First-principles data

When BaScAuTe3 (Cmcm) is calculated with DFT-PBEsol, the lowest q = 0 optical phonon frequency ν_opt (minus sign if imaginary) is -30.85 cm-1.
We ran r²SCAN+rVV10 on Ca2MnI6 (R-3) and found that its magnetic moment is 0.56 μ_B/atom.
When NbMoSi2C4 (P3m1) (P3m1 order with 40% unlike pairs) is calculated with DFT-HSE06, the calculated bandgap is 0.00 eV.
When ruthenium tetroxide (RuO4) (C2/c) is calculated with MACE-MPA-0+D3(BJ) (machine-learned potential), the average volume per atom is 15.5 Å3/atom.
We ran TM on Ca2Y3TiO8 (Cm) (on the lattice of Ca2Y3LuO8) and found that its DOS near EF (about ±0.4 eV) is 0.144 states/eV per atom.
We ran DFT-PBEsol on Ce5Zn3 (P63/mcm) (on the lattice of La5Zn3) and found that its mean nearest-neighbour distance is 3.124 angstrom and its average distance from the Ce site to its first coordination shell is 3.180 angstrom.
When Al6C3N2 (R-3m) (at 12 GPa) is calculated with DFT-HSE06 (remark: doubtful: so small a gap may close between the k-points), the calculated bandgap is 0.05 eV.
We ran DFT-HSE06 on Na2SiSe3 (Cmc21) (-0.5% biaxial strain in the (001) plane) and found that its calculated bandgap is 3.23 eV.
When In2AgAu3Sn3 (P3m1) (on the lattice of In2CuAu3Sn3) is calculated with DFT (LDA) (remark: doubtful), the DOS near EF (about ±0.2 eV) is 0.294 states/eV per atom.
We ran DFT-PBEsol on Y2Zn2Cd (P4/mbm) and found that its average volume per atom is 21.8 Å3/atom.
We ran DFT-HSE06 on SnZrS3Te (P3m1) and found that its DOS near EF (about ±0.2 eV) is 0.156 states/eV per atom.
When Ta7Ru (Im-3m) is calculated with HSE12s, the DOS near EF (about ±0.2 eV) is 0.958 states/eV per atom, the G_VRH is 49.74 GPa, the Young's modulus (Voigt–Reuss–Hill average) is 138.7 GPa, the second-order elastic constant C11 is 308.6 GPa, the second-order elastic constant C12 is 173.7 GPa and the second-order elastic constant C44 is 40.49 GPa.
We ran DFT-PBEsol on Rh3Cu7 (Cm) and found that its average volume per atom is 12.1 Å3/atom.
We ran MACE-MPA-0 (machine-learned potential) on BaBi2 (P21/m) and found that its average volume per atom is 38.7 Å3/atom.
When Ir3Ni3Cd2 (Pmmm) is calculated with DFT-r2SCAN, the magnetic moment is 0.34 μ_B/atom.
We ran DFT-HSE06 on Ba2MgS2Br2 (I4/mmm) (+2.4% biaxial strain in the (001) plane) and found that its calculated minimum direct band gap is 3.913 eV, its strain energy is 8.237 meV atom⁻¹ and its mean in-plane stress (negative in compression) is 1.841 GPa.